DFT results

initially bare NiAl(110), after adsorbing 1.1 N per nm², 0.92 nm² cell
functional: r²SCAN+rVV10
number of back bonds broken in the simulation cell: 0.0

wurtzite-phase Al0.67Sc0.33N (0001) layer between two grounded Ti-terminated TiN (111) contacts, 8 cation planes thick, ordered alloy with zigzag chains of the rarer cation, rock-salt TiN strained to fit the film, abrupt single-domain model, with 1 N added for each outermost cation at its top interface, polarized away from the top interface
functional: LDA on r²SCAN+rVV10 geometries
remark: not checked against measurements; the electrode is strained by up to 5.6%; an electrode reconstructed; includes any change in the interface's reconstruction
nitrogen addition energy measured from the stoichiometric interface, with an uncorrected N2 reference at 0 K: -0.77 eV per N added

second TS of H3PO4-promoted hydrolytic Si–N bond scission in aqueous Si(OH)3-N(CH3)2 (a molecular model of SiCN), 3 further explicit waters, etchant at 1 mol/L, associative path; at this point: H transfer
functional: ωB97M-V/SMD//B3LYP-D4
Wiberg index of the scissile Si–N bond to the leaving group: 0.40
IAO net charge q(Si) of the central atom: 1.85 e
leaving N atom charge (IAO): -0.47 e

NiSi (space group #62), Ni vacancy migration, matrix self-diffusion, conventional cell with b < a < c
functional: r2SCAN
relaxation volume in the lowest-energy state: -4.3 Å³
relaxation volume ΔV_rel at the transition state: -0.7 Å³

amorphous oxide of Ga and Zn in the atomic ratio 1:2, O atom (bonded to 1 Ga and 2 Zn at 1.81 to 1.92 Å), no defects, quench #2
functional: r²SCAN with semicore states
remark: such values missed their lab check; a learned potential made the glass
oxygen-17 quadrupolar coupling C_Q: 5.17 MHz

hydroxylated m-HfO2(-111) with 2.3 terminal and 2.3 bridging OH groups per nm², band of the skeletal bend at Hf bonded to five O (mixed with the Hf-O stretch of O bonded to C and two Hf; the lower in wavenumber of 2 such; 2 modes per cell) at the reacting site after the step O-H* + Hf(OMe)4 → O-Hf(OMe)3* + MeOH, in-plane cell area of 1.3 nm²
functional: r²SCAN+rVV10
remark: such values missed their lab check in r2SCAN+rVV10; the product may have lower forms; less sure, as it couples to atoms that were held
ω_harm (lowest mode of the band): 326 cm⁻¹
harmonic wavenumber of the highest mode in the band: 345 cm⁻¹
vibrational wavenumber (harmonic, probing field normal to the surface): 334 cm⁻¹

bare Cu(111) surface, ordered monolayer of the carboxylic acid C7H5F9O2 (R-COOH → RCOO* + ½ H2, R = 1H,1H,2H,2H-perfluorohexyl)
functional: BEEF-vdW on rev-vdW-DF2 geometries
remark: not checked against measurements; a small difference, which magnifies errors
energy change per molecule added on taking the packing density from 2.60 to 3.04 per nm² (negative if energy is released): -1.6 eV
energy change per molecule added on taking the packing density from 3.04 to 3.64 per nm² (negative if energy is released): -1.1 eV

N on O's site in amorphous In-Ga-Zn oxide (In:Ga:Zn = 1:1:4), at an O site originally bonded to Zn at 1.99 Å, Zn at 2.03 Å, Zn at 2.04 Å, Zn at 2.09 Å
functional: HISS
remark: a learned potential made the glass; not checked against measurements, and a related check on crystals missed; one site in one model
charge-state transition level (-/+) under the CBM: 1.36 eV
charge-state transition level (-/+) referenced to the VBM: 1.92 eV

amorphous SiO2 with 4.1 OH per nm², reaction O-H* + SiH2(NEt2)2 → O-SiH2(NEt2)* + HNEt2 (SiH2(NEt2)2 = bis(diethylamino)silane), 1.45 nm² cell
functional: optB88-vdW//r²SCAN+rVV10
remark: r2SCAN+rVV10 missed its lab check on barriers; one patch of a glass that a learned potential made; the reference surface relaxed to a lower form; the slab has a lower form
ETS − EIS, with the adsorbed state as initial state (IS): 0.26 eV
energy of the transition state with respect to the separated reactants: -1.20 eV

gaseous AsO(OH), name: hydroxooxoarsenic
functional: ωB97M-V//ωB97X-D3(BJ)
O 2p weight in the hole orbital created by vertical ionization: 85 %
As 4s weight in the hole orbital created by vertical ionization: 6 %
As 4p weight in the hole orbital created by vertical ionization: 5 %
hole-orbital RMS radius (vertical ionisation): 1.4 Å

initially adsorbate-free β-Ga2O3(010) surface in a rearranged configuration, carrying adsorbed H at 2.9/nm², reaction 1/2 H2(g) → H(surface), surface area of 1.37 nm² per cell
functional: HSE06//r²SCAN+rVV10
remark: not checked against measurements; a rebuilt layer, which a real surface needn't reach
cumulative average reaction energy up to this coverage, starting from zero: -0.64 eV

amorphous AlF3, reaction AlCl2* + F* + SiCl4(g) → AlCl3* + SiFCl3(g) at a top Al atom (originally bonded to 5 F), 1.39 nm² cell
functional: HSE06-D3(BJ)//r²SCAN+rVV10
remark: not checked against measurements; a state may be metastable; one site of one small amorphous model
ligand uptake energy (negative = exothermic): 0.31 eV

Langmuir–Hinshelwood step SiH4* + Cl* → SiH3* + HCl* on the (110) surface of Mo precovered with 5.3 Cl per nm², in-plane cell area 1.12 nm²
functional: r²SCAN+rVV10//rev-vdW-DF2
remark: not checked against measurements; the layer rearranges into a higher form than its reference, and a lower one may exist; it may split as it lands; an adsorbed state may be short-lived
energy change of the surface reaction, each species adsorbed on its own: 1.52 eV

one Li atom on free-standing monolayer 1H-WS2 with O in place of one S of the upper face, where it lands from above
functional: r²SCAN+rVV10
remark: this method missed its lab check
z − z_mid, with z_mid the mid-plane of the sheet: 2.67 Å

additional La atom in carbon-doped oxide (SiCOH) with one methyl per Si atom, net charge +1, Fermi energy at midgap, cell average over ground-state sites
functional: HSE06 on r²SCAN geometries
remark: not checked against measurements; the glass is a bond-switching model
incorporation energy relative to an isolated La atom: -4.33 eV

ZnMe2 adsorbed on bare Ru(0001), adsorbed without dissociation, 0.99/nm²
functional: r²SCAN+rVV10
remark: this method missed its lab check; at best metastable, as a reacted form is lower in r2SCAN+rVV10
Ead (negative values indicate attraction to the surface): -1.48 eV

aqueous cleavage of the In-O bond of In(OH)2(H2O)-OZn(OH)(H2O)2 (a cluster model of an oxide of In, Ga, Zn or Sn, such as IGZO or ITO) by acid hydrolysis with H3O⁺, microsolvated by 3 additional H2O, c(etchant) = 1 mol/L, bond hydrolysis
functional: PBE0-D3(BJ)/SMD//B3LYP-D4
remark: this method missed its lab check; the change with temperature is unreliable; the metal has fewer neighbors than in many solids, so may react far more easily than its film; the metal may hold too few waters; ωB97M-V's barriers on metals are below measured ones; forms with a further bridge, which can be much lower, were left out
common logarithm of the transition-state theory (TST) rate per bond per second in 1 molar etchant at 80 °C: 6.3
common logarithm of the transition-state theory (TST) rate per bond per second in 1 molar etchant at 160 °C: 7.3

free-standing GeO2(110) thin film (rutile, P42/mnm, 4 cation layers), double-sided adsorption, 1 H2O per side per (2×1) cell of 36 Å²
functional: r²SCAN+rVV10
remark: not checked against measurements; sensitive to the arrangement of H; the k-mesh can miss a band edge
electron affinity measured from the bulk EC to the mean of the two surface vacuum levels: 4.91 eV

hexagonal La2O3 (space group P-3m1), vacancy of La next to a vacancy of O, in its lowest form at each charge
functional: HSE06
remark: the pair may not be bound; not checked against measurements
lowest of the three principal elastic dipole components, charge -3, Fermi level pinned to the VBM (positive = lattice dilation): 10.5 eV
elastic dipole tensor, middle principal component, q = -3, EF at VBM, positive if the defect expands the lattice: 16.4 eV
largest elastic dipole eigenvalue at charge -3, Fermi energy at the valence-band maximum (positive if the lattice expands): 18.6 eV

bare Mo(110) versus amorphous SiO2 with 4.1 OH per nm², initial uptake of trimethylgallium after the inhibitor aniline (100 Pa; a layer with a one-molecule gap in each cell wherever it stays), precursor at 10 Pa
functional: transition-state theory on r²SCAN+rVV10 (no better than guessing on published processes)
remark: this method missed its lab check on sticking probabilities; first steps on ideal surfaces, not a film's selectivity; one patch of a glass that a learned potential made; the slab has a lower form; this approach missed its lab check on selectivity; uptake on Mo(110) may be too high
lg of the substrate-to-substrate uptake rate ratio, Mo(110) divided by SiO2, T = 150 °C: 0.4
lg of the substrate-to-substrate uptake rate ratio, Mo(110) divided by SiO2, T = 250 °C: 1.1
lg of the substrate-to-substrate uptake rate ratio, Mo(110) divided by SiO2, T = 350 °C: 1.7

near-interface N vacancy in Al2O3/GaN(0001), 4.1 Å into the GaN from interface 1, the Ga face, (0001), of GaN against Al2O3, total charge +1, reaction: the N vacancy + H2 → 2 H on its cations
functional: r²SCAN + transition-state theory with a kT/h prefactor
remark: one path at one site in one model; the H2 is bound to the site; not checked against measurements
log10 of the reverse-reaction rate per second with zero-point vibrational energy correction, 125 °C: -11.3
log10 of the reverse-reaction rate per second with zero-point vibrational energy correction, 400 °C: -1.2

the gas-phase dissociation POF⁺ → PO + F⁺
functional: ωB97M-V//ωB97X-D3(BJ)
remark: not checked against measurements
energy change on dissociation at 0 K: 11.18 eV

InAs, Si interstitial, net charge +2 e
functional: PBEsol
remark: the host's gap nearly or wholly closes in this functional
isotropic on-site force constant of Si: 5.2 eV/Å²

adsorbate-free Ru(0001) against model SiOCH (methylated a-SiO2, 2.8 Si-bound CH3 and 1.4 OH per square nanometre), initial uptake of bis(cyclopentadienyl)ruthenium after the inhibitor 3-hexyne (100 Pa; a full layer wherever it stays), precursor partial pressure 10 Pa
functional: transition-state theory on r²SCAN+rVV10 (no better than guessing on published processes)
remark: this method missed its lab check on sticking probabilities; first steps on ideal surfaces, not a film's selectivity; one patch of a glass that a learned potential made; the slab may have a lower form; this approach missed its lab check on selectivity; uptake on Ru(0001) is rough; uptake on SiOCH may be too low
lg of the substrate-to-substrate uptake rate ratio, Ru(0001) divided by SiOCH, T = 150 °C: -4.7
lg of the substrate-to-substrate uptake rate ratio, Ru(0001) divided by SiOCH, T = 250 °C: -4.7
lg of the substrate-to-substrate uptake rate ratio, Ru(0001) divided by SiOCH, T = 350 °C: -4.7

alpha-Si3N4 (space group #159), As interstitial
functional: HSE06
minimum As–N interatomic distance in charge state +3: 1.97 Å
minimum As–N interatomic distance in charge state +2: 1.96 Å
minimum As–N interatomic distance in charge state +1: 1.99 Å
minimum As–N interatomic distance in charge state 0: 1.99 Å
minimum As–N interatomic distance in charge state -1: 2.02 Å
minimum As–Si interatomic distance in charge state -2: 2.54 Å

gas-phase dissociation NHiPr → (CH3)2CNH + H, parent molecule: isopropylaminyl radical
functional: ωB97M-V//ωB97X-D3(BJ)
remark: not checked against measurements
0 K bond dissociation energy: 0.97 eV

IrSi (space group #62), vacancy on the Si sublattice
functional: RPBE
remark: the same calculation in r2SCAN missed its lab check on diffusion in compounds; the perfect crystal would probably distort at 0 K; a lower path may exist; the crystal distorts easily, so it may depend on the cell; may not be converged with the cell's size
sum of defect formation energy and migration barrier along a, stoichiometric crystal at 300 °C: 3.16 eV
Ea of diffusion along [001], formation energy included, stoichiometric material at 300 °C: 3.16 eV

hexagonal MoP
functional: PBEsol
remark: not checked against measurements
spin-summed Fermi surface area: 27.8 Å⁻²
average Fermi velocity: 6.95 ×10⁵ m/s
g(EF), electronic density of states per atom at the Fermi level: 0.380 states/(eV atom)

gas-phase dissociation AlCl(OtBu) → AlCl + OtBu
functional: r²SCAN-D4//ωB97X-D3(BJ)
remark: not checked against measurements
0 K bond dissociation energy: 3.05 eV

non-crystalline InGaZnO4 formed by cooling at 3 kelvin per picosecond, In atom (with a share of the trapped electrons; neighbours O at 2.12, 2.23, 2.25 and 2.41 Å; nearest metal Zn at 2.58 Å; 1.67 Å from the defect) at an O vacancy (charge 0; the missing O was bonded to 1 In, 1 Ga and 1 Zn; nearest metals In at 1.7 Å, Zn at 2.0 Å, Ga at 2.1 Å, Zn at 2.8 Å and Ga at 3.1 Å)
functional: LAK ΔSCF on r²SCAN geometries
remark: not checked against measurements; a learned potential made the glass; it may ionize in a larger cell
EB(In 3d) − ⟨EB(In 3d, defect-free film)⟩: -0.69 eV

HCl* + O* → OH* + Cl* on an Si-terminated TaSi2(10-12) slab
functional: rev-vdW-DF2
remark: this method missed its lab check; the surface itself rearranges
ETS − EIS, with the reactants adsorbed separately as the initial state: 0.19 eV

the gas-phase ligand exchange SiH3N(CH3)2 + BCl3 → SiH2ClN(CH3)2 + BHCl2
functional: CCSD(T)//ωB97X-D3(BJ)
remark: not checked against measurements
molar reaction enthalpy ΔrH at T = 298 K: -41.8 kJ mol⁻¹